Calculations on VScSi in P4/nmm, tetragonal with r2SCAN meta-GGA (remark: the magnetic order is undecided) yield a net magnetization of 0.20 μB/atom.
With r²SCAN+rVV10, we obtain for YNaTe₄ in P4/nbm, tetragonal a net magnetization of 0.00 μB/atom.
With r²SCANh, we obtain for InZnAsTe in R3m, rhombohedral a net magnetization of 0.00 μB/atom.
With r2SCAN meta-GGA, we obtain for half-Heusler PdMgSb a net magnetization of 0.00 μB/atom.
With HSE06+D3, we obtain for SnAlAgSe₄ in I4̄, tetragonal a net magnetization of 0.00 μB/atom.
With DFT (PBEsol), we obtain for MoLaO₄ in I4₁/a, tetragonal a net magnetization of 0.00 μB/atom.
Calculations on delta-Y2S3 in P21/m with r2SCAN meta-GGA yield a net magnetization of 0.00 μB/atom.
With r²SCANh, we obtain for Ba4HfO6 in R-3c a net magnetization of 0.00 μB/atom.
With DFT (PBEsol), we obtain for Rh₃Ni₃Ta₂ in Pmmm, orthorhombic a net magnetization of 0.00 μB/atom.
Calculations on CrZn15Ge16P32 in I-4 with r2SCAN meta-GGA (remark: the magnetic order is undecided) yield a net magnetization of 0.06 μB/atom.
With r²SCAN+rVV10, we obtain for Suzuki-type Li6MgCl8 in Fm-3m a net magnetization of 0.00 μB/atom.
With r2SCAN meta-GGA, we obtain for GaHf₄C₂ in R3̄m, rhombohedral a net magnetization of 0.00 μB/atom.
With HSE06 hybrid DFT, we obtain for inverse spinel Ga₂MgO₄ in Imma, orthorhombic a net magnetization of 0.00 μB/atom.
Calculations on Pd₂Sb₃Te in P3̄m1, trigonal with r²SCAN+rVV10 yield a net magnetization of 0.00 μB/atom.
Calculations on TaLi₆KO₆ in R3̄m, rhombohedral with r²SCAN+rVV10 yield a net magnetization of 0.00 μB/atom.
Calculations on Ba4GeAs4 in P-43n with r2SCAN meta-GGA yield a net magnetization of 0.00 μB/atom.
With r2SCAN meta-GGA, we obtain for GaMoTiC in P3̄m1, trigonal a net magnetization of 0.00 μB/atom.
Calculations on MoPrN₂ in Pnma, orthorhombic with r2SCAN meta-GGA (remark: 4f moments left out) yield a net magnetization of 0.00 μB/atom.
Calculations on Dy₃Sb₂Se in Immm, orthorhombic with r²SCAN+rVV10 (remark: 4f moments left out) yield a net magnetization of 0.00 μB/atom.
With r2SCAN meta-GGA, we obtain for Pb₄La₅ in Pnma, orthorhombic (remark: the magnetic order is undecided) a net magnetization of 0.08 μB/atom.
With r2SCAN meta-GGA, we obtain for Rb2CuF5 in Pnma a net magnetization of 0.00 μB/atom.
With DFT-LDA, we obtain for Ir₃YB₂ in P6/mmm, hexagonal a net magnetization of 0.00 μB/atom.
With r²SCAN+rVV10, we obtain for Au₃Sr in Pnma, orthorhombic a net magnetization of 0.00 μB/atom.
Calculations on CuLa₃SiS₇ in P6₃, hexagonal with r2SCAN meta-GGA yield a net magnetization of 0.00 μB/atom.
Calculations on Li₂KPSe₄ in I4̄2m, tetragonal with r²SCAN+rVV10 yield a net magnetization of 0.00 μB/atom.
Calculations on InCdAgS₃ in Cm, monoclinic with HSE06+D3 yield a net magnetization of 0.00 μB/atom.
With r2SCAN meta-GGA, we obtain for Ga₅Rh₂Sc₅ in Immm, orthorhombic a net magnetization of 0.00 μB/atom.
Calculations on Ca₅Sb₂Te₂ in C2/m, monoclinic with r²SCAN+rVV10 yield a net magnetization of 0.00 μB/atom.
Calculations on Al₄In₄Cu₈Te₁₅S in P1, triclinic with r2SCAN meta-GGA yield a net magnetization of 0.00 μB/atom.
With r²SCAN+rVV10, we obtain for Zr₃Y₂Si₄ in P2₁/c, monoclinic a net magnetization of 0.00 μB/atom.
With r2SCAN meta-GGA, we obtain for ZnSc₆Te₂ in P6̄2m, hexagonal a net magnetization of 0.00 μB/atom.
With r2SCAN meta-GGA, we obtain for Lu4Hf3O12 in R-3 a net magnetization of 0.00 μB/atom.